{"compound": "trigonal MoTaS₃Te", "space_group": "P3m1", "system": "-1% equibiaxial strain in (0001)", "method": "r²SCAN+D3(BJ)", "remark": "doubtful: two programs disagree under rVV10", "net magnetic moment μ [μ_B/atom]": 0.14}
{"compound": "rhombohedral Zr₂NaPTe₂", "space_group": "R3̄m", "method": "MACE-MPA-0 (machine-learned potential)", "cell volume per atom [Å³ per atom]": 24.3}